{"formula": "N vacancy with added H near the Al2O3/GaN(0001) interface", "case": "1.5 Å from the Al2O3/Ga-face GaN(0001) interface (interface 1), on the GaN side", "xc": "TASK", "remark": "one site in one model; shallow levels aren't counted; the passivant doesn't stay bonded at the defect; includes a wider rearrangement of the stack; its depth differs with its charge", "preferred charge state in the p-type limit (Fermi level at the GaN VBM) [e]": 4, "q (E_F at GaN CBM) [e]": -2}